Task: estimate the RPBE on rescaled rev-vdW-DF2 geometries result for atomic P on the Ru(10-11) surface (1.5 P atoms/nm², most stable site) (remark: the same calculation in rev-vdW-DF2 missed its lab check on pure metals).
Answer: reaction energy ΔE of PH3(g) → P(ads) + 3/2 H2(g) (ΔE < 0 exothermic) -2.52 eV